{"compound": "ruthenium", "space_group": "P6₃/mmc", "system": "(0001) cleavage through a layer of substitutional Co on Ru sites, 3.95 Co per nm² or 1 per 4 primitive cells of the plane, neutral cell, cut between atomic planes 2.13 Å apart", "method": "r2SCAN+rVV10 on r2SCAN geometries", "remark": "the same calculation in r2SCAN missed its lab check", "change in relaxed cleavage energy per cobalt atom (energy of segregation from the crystal to the cleaved surface, negative means embrittlement) [eV]": -0.46, "relative change in relaxed work of separation with respect to the pure crystal [%]": -4.4}